Compound & Space group & Case & Theory & Remark & Result \\
\hline
wurtzite zinc oxide & - & substitutional Cu impurity at the Zn site (Cu$_\text{Zn}$), charge state +1, 2 unpaired electrons, free-carrier scattering neglected, defect concentration 1 × 10²⁰ cm⁻³, directionally averaged & HSE06 (partly with r²SCAN force constants) + T-matrix and Boltzmann transport & the same calculation in r2SCAN missed its lab check on dopants that give free carriers; the defect's scattering is probably a little low; leaves out scattering by the defect's spin or reorientation; the change in the bonds probably reaches beyond the atoms calculated; from a small supercell, whose images affect the defect strongly & κ$_{lat}$ at 300 K with the defect modeled as a pure force-constant perturbation 36.1 W/(m·K) \\
platinum & Fm-3m, cubic & P bound to a monovacancy, vacancy creation plus P insertion from a P2 gas reservoir, P–Pt coordination number 8 & PBEsol on rescaled r²SCAN geometries & not checked against measurements; run without spin, though r2SCAN would give the crystal moments & dissolution energy neglecting zero-point vibrations -1.18 eV; solution energy E$_{sol}$ with r²SCAN ZPE -1.17 eV \\
gaseous BBr3(py) & - & name: tribromo(pyridine)boron & binary-encounter-Bethe (BEB) theory on G0W0 levels//ωB97X-D3(BJ) & not checked against measurements & ionization rate constant K$_{iz}$ for Maxwellian electrons at T$_e$ = 2 eV 1.1e-15 m³/s; ionization rate constant K$_{iz}$ for Maxwellian electrons at T$_e$ = 3 eV 8.4e-15 m³/s; ionization rate constant K$_{iz}$ for Maxwellian electrons at T$_e$ = 5 eV 4.8e-14 m³/s; ionization rate constant K$_{iz}$ for Maxwellian electrons at T$_e$ = 10 eV 2.2e-13 m³/s \\
a-In-Ga-O (cation ratio In:Ga = 2:1) & - & nearest metal to an H on metal at an O vacancy holding one H (charge -1; with two electrons trapped on metals) & LAK ΔSCF on r²SCAN geometries & not checked against measurements; a learned potential made the glass; without the cell's charged background, about 0.2 eV higher per unit of positive charge; most sites may ionize in a larger cell; some sites include a lasting rearrangement of the glass; most sites are probably less stable than at charge +1 & mean In 3d core-level binding-energy shift over 8 In sites (relative to the In mean in the defect-free film) -0.11 eV; minimum In 3d core-level binding-energy shift over 8 In sites (relative to the In mean in the defect-free film) -0.48 eV; highest In 3d core-level shift among 8 In sites, relative to the mean In 3d binding energy of the defect-free film 0.62 eV \\
(CH3)2NNH2* on Cl-precovered Rh(111), 6.0 Cl nm⁻² & - & 1.01 nm² cell & RPBE//rev-vdW-DF2 & the same calculation in rev-vdW-DF2 missed its lab check on clean surfaces & adsorbate binding energy (negative = attractive) -0.01 eV; adsorption energy relative to that on the clean surface (positive = destabilized) 0.35 eV \\
α-quartz silica & P3$_2$21, trigonal & B–S complex (B$_\text{Si}$–S$_\text{O}$), charge +2, spin 1/2, about C1 symmetry, nucleus: B with 3 O at 1.32 to 1.52 Å, part of the defect, 3.53 Å from the atom with the most spin & HSE & in a test radical the isotropic part was over 25% off the all-electron value & boron-11 hyperfine tensor eigenvalue closest to zero 0.59 MHz; intermediate-magnitude principal value of A(¹¹B) -1.09 MHz; boron-11 HFC principal value (largest in magnitude) -1.35 MHz; core contribution to A$_{iso}$(¹¹B) 0.03 MHz \\
As$_2$Se$_3$ (amorphous) & - & reaction Se-Se + H2O → Se-OH + H-Se of one molecule with one Se-Se bond, at one 2.36 Å bond picked for a low product, with the attacked Se bonded to 1 Se and 1 As, and the leaving Se to 1 Se and 1 As at an angle of 108° to the bond & r²SCAN on r²SCAN+rVV10 geometries & barely checked against measurements; a learned potential made the glass; other bonds change too; probably about 0.2 eV too low, to judge by coupled cluster on molecules; the highest of 2 saddles; a higher saddle may lie on the way & transition-state energy relative to the gas-phase molecule and pristine glass 2.04 eV; E$_{TS}$ − E(lowest state of the molecule beside the bond) 2.36 eV \\
bare GaAs(110) slab & - & etch step *GaCl2 + HCl(g) → *GaCl2-Cl + H (on 1 As), where Cl is shared with Ga (HCl splitting its H-Cl bond; once the site has reacted with 2 HCl), periodic slab with a lateral area of 1.35 nm² & r²SCAN+rVV10 & its k-points omit Γ, so the gap may be too wide & calculated thin-slab bandgap (before the etch step, surface states included) 1.66 eV; calculated band gap of the thin slab with adsorbed products, including surface states 1.67 eV \\
gas-phase dissociative ionization e⁻ + NbPhCl4 → NbCl4 + Ph⁺ + 2 e⁻ & - & - & ωB97M-V//ωB97X-D3(BJ) & not checked against measurements & thermochemical onset at 0 K 10.08 eV \\
In-Ga-Zn oxide (amorphous, 1:1:2 metal atomic ratio) & - & O atom (bonded to 1 In and 2 Zn at 1.94 to 2.09 Å), undefected host, quenched structure no. 7 & r²SCAN with semicore states & such values missed their lab check; a learned potential made the glass; the sign means little, as η is near 1 & ¹⁷O C_Q 4.33 MHz \\
atomic I adsorbed on Ni-terminated δ-Ni2Si(100) (axes b < a < c) precovered with 5.7 CO per nm² & - & 1.05 nm² cell & rev-vdW-DF2 & the layer rearranges into a higher form than its reference, and a lower one may exist & sum of net atomic Bader charges over the adsorbate -0.22 e; adsorption-induced work function change -0.06 eV; highest harmonic wavenumber of the adsorbate 126 cm^-1 \\
B interstitial in a stack of amorphous HfO$_2$ between two TiN(001) electrodes & - & distance to the outermost electrode plane 1.3 Å, interface 1, sheet density 8.6×10¹³ cm⁻² & r²SCAN & one site in one model & number of electrons transferred from the defect to the electrode (Bader) 0.72; length of the shortest bond formed by the B atom, with N 1.430 Å; Bader charge on B 1.01 e \\
fluorinated anatase TiO$_2$(001) with 4.7 terminal F per nm², after replacement of 1.6 O per nm² by 2 F each & - & lateral cell area of 1.28 nm² & r²SCAN+rVV10 & a rebuilt layer, which a real surface needn't reach & no. of broken back bonds (whole cell) 1 \\
reaction Ti(CH3)2Cp2(g) + SiH3CH3(g) → TiSi(s) + 16/7 CpH(g) + H2(g) + 11/7 CH4(g) & - & - & CCSD(T) with measured sublimation enthalpies and rev-vdW-DF2's formation energy of the solid & - & ΔH(298 K) of reaction 0.30 eV \\
beta-Ga2O3 & C2/m & Zn on Ga's site next to interstitial Li, charge +1, spin 1/2, on the Ga site with 4 O at a mean 1.84 Å, about C1 symmetry, nucleus: Zn with 4 O at 1.85 to 2.02 Å and 1 Li at 2.27 Å, part of the defect, 1.92 Å from the atom with the most spin & r²SCAN on HSE06 geometries & - & ⁶⁷Zn quadrupolar coupling constant C$_Q$ -25.7 MHz; Voronoi spin population of the atom 0.008 electrons \\
hydrogen-passivated (2×1) reconstruction of the germanium (001) surface, outside the reaction site & - & reaction SiH2Cl2(g) → SiH2Cl* + Cl* (dissociative adsorption; SiH2Cl goes to the Ge atom and Cl to the Ga atom) at the two atoms of one dimer (bare Ge and bare Ga), 2.56 nm² slab cell & transition-state theory on r²SCAN+rVV10 & this method missed its lab check on barriers & common logarithm of the barrier-crossing frequency per free site, in s⁻¹, from the gas at 1 Torr and 300 °C 0.4; common logarithm of the barrier-crossing frequency per free site, in s⁻¹, from the gas at 1 Torr and 400 °C 0.6; common logarithm of the barrier-crossing frequency per free site, in s⁻¹, from the gas at 1 Torr and 500 °C 0.8; log10 k (s⁻¹) for barrier crossing from the adsorbed state, 300 °C 7.6; log10 k (s⁻¹) for barrier crossing from the adsorbed state, 400 °C 8.3; log10 k (s⁻¹) for barrier crossing from the adsorbed state, 500 °C 8.8 \\
shorted metal-insulator-metal capacitor with MoSi$_2$(110) electrodes and a wurtzite Al$_{0.86}$Sc$_{0.14}$N(0001) dielectric & - & 8 cation planes thick, ordered alloy with zigzag chains of the rarer cation, tetragonal MoSi2 strained to fit the film, abrupt single-domain model & r²SCAN+rVV10 & this method missed its lab check; the electrode is strained by up to 7.5%; an electrode reconstructed; includes any change in the interface's bonding & Δφ$_{Bn}$ on switching P from pointing toward the electrode to pointing away from it -0.26 eV; screening length λ$_{eff}$ -0.009 Å \\
uncovered monoclinic HfO$_2$ (001) & - & etch step COF2(g) → COF (on 1 Hf and 1 O) + F (on 2 Hf), with the surface's Hf-O formed, and Hf-O parted (COF2 breaking its C-F bond), lateral cell area of 1.06 nm² & rev-vdW-DF2//r²SCAN+rVV10 & not checked against measurements; the surface is metastable, as it has a lower form & E$_{ads}$ before reaction (negative = bound) -0.68 eV; reaction energy with the separated reactants as the zero of energy -3.16 eV \\
platinum cobalt oxide & R-3m, rhombohedral & delafossite structure, in shear on (0001) along [0-110], other stresses relaxed & r²SCAN & run without spin, though a magnetic state lies lower at the highest stress & stiffness of the softest long-wavelength acoustic mode at a shear strain of 35% 35.3 GPa \\
HZO & Pc, monoclinic & Si–vacancy complex (Si$_\text{Hf}$–v$_\text{Hf}$), polar orthorhombic phase, Hf and Zr in alternate (001) planes, charge -4, C1 symmetry, local vibrational mode: the 2nd highest of 3, mainly a stretch of O-Si & RPBE at r²SCAN's lattice & its lab check passed, but had no case like this & harmonic wavenumber ν̃ 849 cm^-1 \\
hydrogen interstitial (H_i) in a-In-Si-Zn-O with In:Si:Zn = 3:1:2 & - & realization no. 6 of the 145-atom cell & HISS + transition-state theory with r²SCAN prefactors & a learned potential made the glass; the activation energy is too high, to judge by measurements on In-Ga-Zn oxides & log10 of the defect diffusion coefficient in cm²/s at 100 °C, with the Fermi level at the CBM and trapping at charge -1 -19.1; log10 of the defect diffusion coefficient in cm²/s at 200 °C, with the Fermi level at the CBM and trapping at charge -1 -15.2; log10 of the defect diffusion coefficient in cm²/s at 300 °C, with the Fermi level at the CBM and trapping at charge -1 -12.8; log10 of the defect diffusion coefficient in cm²/s at 400 °C, with the Fermi level at the CBM and trapping at charge -1 -11.1 \\
a-In-Ga-O (cation ratio In:Ga = 1:1) & - & O atom (bonded to 2 In and 2 Ga at 1.90 to 2.34 Å), undefected host, quenched structure no. 6 & LAK on r²SCAN geometries & such values missed their lab check; a learned potential made the glass & ¹⁷O C_Q 4.29 MHz \\
Ge4SeS3 & P-1 & interstitial C, an ordered alloy & r²SCAN+rVV10 & the spin is unsure; a lower state may be missing & m$_{loc}$(C), q = -1, PAW-sphere projection 0.09 Bohr magnetons \\
single Co adatom on bare bixbyite In2O3(111) & - & with any surface reaction taken into account & HSE06+D3(BJ)//r²SCAN+rVV10 & the same calculation in r2SCAN+rVV10 missed its lab check; it reacts with the surface, and a lower structure may well be missing & single-atom adsorption strength relative to the gas-phase atom (higher = more strongly bound) 2.67 eV \\